Crystal	Symmetry	Case	Functional	Remark	Result
ordered Hf0.5Ti0.5Zn	P4/mmm	neutral Ti(Zn) defect, 32-atom cell, μi = μi(pure element)	r2SCAN meta-GGA	-	formation energy 0.70 eV
InAl5P2BiAs3	P1	-	HSE06 hybrid DFT	-	calculated band gap 1.62 eV
Ga8P3As5	R3m	neutral As vacancy (site 3 of 5), 48-atom cell	r2SCAN meta-GGA	doubtful: the moment doesn't fit the electron count, so bands are partly filled on this k-mesh	net spin moment of the cell 0.625 μB; largest spin moment on one atom 0.062 μB
ilmenite-type magnesium metagermanate	R-3	Pb(Mg) defect, 1/8 substitution	BLYP	doubtful: it includes the strain energy of another functional's geometry	substitution energy 5.84 eV
Bi2Se2Te	R3m	2D sheet, 1L	r²SCAN+D4	doubtful	electron affinity 4.42 eV
Ba2SiSe3S	P2_1	-	DFT (PBEsol)	-	calculated band gap 2.48 eV
Sr4Au2N (strontium gold nitride)	I4/mmm	-	MS1	doubtful: it includes the strain energy of another functional's geometry	formation energy -0.59 eV/atom
Nb2VCN2	Pm	-	SOGGA11	-	density of states within about 0.4 eV of the Fermi level 0.504 states/eV per atom
L12 MnPt3	Pm-3m	Co(Mn) defect, 25% Co-doped	TASK	-	density of states within about 0.4 eV of the Fermi level 0.703 states/eV per atom; spin polarisation near the Fermi level -6.87 %; net spin moment of the cell 17.96 μB; largest spin moment on one atom 4.218 μB
Y5SiSe4	I4/m	neutral V(Se) defect, 30-atom cell, μi = μi(pure element)	DFT (PBEsol)	-	formation energy 4.08 eV
ZrCuGe (zirconium copper germanide)	P4/nmm	(001) surface plane, 20.0 Å slab	DFT (PBEsol)	-	calculated band gap 0.00 eV
InGaAl3As3Sb2	C222	-	r2SCAN meta-GGA	-	volume 26.5 Å³/atom